First-principles data

## potassium lithium fluoride (KLi2F3) (Immm), +1.6% (010) biaxial strain, out-of-plane dimension fixed
evGW0@PBEsol results
computed minimum direct band gap: 11.54 eV

## Ba2AsI (R-3m)
r2SCAN0 results
computed minimum direct band gap: 2.706 eV

## Ba2Ag2SeTeF2 (P4mm)
DFT-r2SCAN results
computed minimum direct band gap: 1.798 eV

## ordered GaP0.5Sb0.5 (Cm)
DFT-PBEsol results
computed minimum direct band gap: 0.343 eV

## cadmium zinc oxide (CdZn2O3) (Cmc2_1)
DFT-HSE06 results
computed minimum direct band gap: 1.803 eV

## BiP3O4F4 (P1)
HSE06+D3(BJ) results
computed minimum direct band gap: 4.495 eV
hole effective mass (harmonic mean over directions): 1.826 m_e
G_H: 11.90 GPa
modulus of elasticity (Hill average): 29.49 GPa
Poisson's ratio (Voigt–Reuss–Hill average): 0.239

## lead magnesium tin sulfide (PbMgSnS3) (P3m1), with the lattice vectors of PbCdSnS3
DFT-HSE06 results
computed minimum direct band gap: 0.872 eV

## AgYCaSSe2 (Cmcm)
DFT-HSE06 results
computed minimum direct band gap: 2.651 eV

## strontium lead tin oxide (Sr2PbSnO6) (P2_1/c)
HSE12 results
computed minimum direct band gap: 2.744 eV

## chalcopyrite FeAgSe2
HISS results
computed minimum direct band gap: 2.206 eV
maximum local spin moment: 3.884 μ_B

## lutetium indium gallium nitride (Lu2In3Ga3N8) (P3m1)
DFT-HSE06 results
computed minimum direct band gap: 1.586 eV

## cadmium zinc sulfide (CdZn2S3) (I-4m2), (001) plane strained biaxially by +2.25%
DFT (LDA) results
computed minimum direct band gap: 1.484 eV

## mercury lead selenide (HgPbSe2) (Pmc2_1)
DFT-r2SCAN results
computed minimum direct band gap: 1.345 eV

## In4AlPAs4 (Imm2), at 3 GPa
GW (G0W0@PBE) results
computed minimum direct band gap: 1.070 eV

## InCd2NaSe3S (Cm), with the lattice vectors of NaCd2GaSe3S
r2SCANh results
computed minimum direct band gap: 2.156 eV

## ordered Zr0.5Ti0.5S2 (P-3m1), (0001) plane strained biaxially by -0.75%
HSE06+D3(BJ) results
computed minimum direct band gap: 1.270 eV